Computed values

r2SCAN+rVV10 predicts that a (100)-oriented NbScSi surface (P4/nmm) (7.7 Å slab) has a DOS within ~0.2 eV of E_F of 1.071 states/eV per atom.
DFT (LDA) predicts that a (101)-oriented Zn₅Pd₄Hf surface (P4/mmm) (12.1 Å slab) has a DOS within ~0.2 eV of E_F of 0.427 states/eV per atom.